ωB97X-D3(BJ) gives gaseous Co(iPr-amd)2 (name: bis(N,N'-diisopropylacetamidinato)cobalt) a Co Hirshfeld charge of 0.34 e, a Hirshfeld charge on each N,N'-diisopropylacetamidinato ligand of -0.17 e, a spin population (Hirshfeld) of the cobalt atom of 2.67 and a Hirshfeld spin population on each N,N'-diisopropylacetamidinato ligand of 0.17.
ωB97X-D3(BJ) gives gaseous CoCp(PF3) (name: (cyclopentadienyl)(trifluorophosphine)cobalt) a Co Hirshfeld charge of 0.08 e, a cyclopentadienyl Hirshfeld charge q(Cp) of -0.11 e, a Hirshfeld charge on the PF3 ligand of 0.02 e, a spin population (Hirshfeld) of the cobalt atom of 1.86, a Hirshfeld spin population on the Cp ligand of 0.14 and a Hirshfeld Nα − Nβ on the trifluorophosphine ligand of 0.00.
ωB97X-D3(BJ) predicts that gaseous CoCp(CO)(NMe3)⁻ (doublet, in loosely held pieces, anion of: carbonyl(cyclopentadienyl)(trimethylamine)cobalt) has a Co Hirshfeld charge of -0.07 e and a spin population (Hirshfeld) of the cobalt atom of 1.31.
ωB97X-D3(BJ) gives gaseous Co(CO)(NO)(thf)⁻ (doublet, in loosely held pieces, anion of: carbonyl(nitrosyl)(tetrahydrofuran)cobalt) a Co Hirshfeld charge of -0.10 e and a spin population (Hirshfeld) of the cobalt atom of -1.21.